First-principles data

## interface between Co and 3C-SiC(110)
r2SCAN with HSE06 band edges results
remark: this method failed its lab check
n-SBH: 0.63 eV
p-SBH: 1.59 eV
experimental value: Co on SiC (3C): Schottky barrier for electrons 0.69 eV (film, (100) face, grown on Si, XPS)

## ilmenite-type CaSnO₃(0001) covered by MnPt(101)
r2SCAN+rVV10 with HSE06 band edges results
remark: this method failed a lab check: a barrier's change between two metals on one substrate
n-SBH: 0.22 eV
p-SBH: 4.58 eV

## tetragonal BaTiO₃(100) covered by TaC(100)
r2SCAN+rVV10 with HSE06 band edges results
remark: this method failed a lab check: a barrier's change between two metals on one substrate
n-SBH: 0.01 eV
p-SBH: 3.28 eV

## YPO₄(110) covered by Cu₃Al(100)
r2SCAN+rVV10 with HSE06 band edges results
remark: this method failed a lab check: a barrier's change between two metals on one substrate
n-SBH: 3.05 eV
p-SBH: 4.82 eV

## interface between TaN and BeTe(110)
r2SCAN with HSE06 band edges results
remark: this method failed a lab check: a barrier's change between two contacts on one III–V crystal; this method failed a lab check: a barrier's change between two nitrides or other such compounds on Si or Ge
n-SBH: 1.99 eV
p-SBH: 0.42 eV

## CdP₂(100) covered by Ir(100)
r2SCAN+rVV10 with HSE06 band edges results
remark: this method failed a lab check: a barrier's change between two metals on one substrate
n-SBH: 1.09 eV
p-SBH: 1.03 eV

## tetragonal BaTiO₃(100) covered by cubic NbN(100)
r2SCAN+rVV10 with HSE06 band edges results
remark: this method failed a lab check: a barrier's change between two metals on one substrate
n-SBH: 0.05 eV
p-SBH: 3.23 eV

## interface between RuZn₃ and 6H-SiC(0001)
r2SCAN with HSE06 band edges results
remark: this method failed its lab check
n-SBH: 1.60 eV
p-SBH: 1.31 eV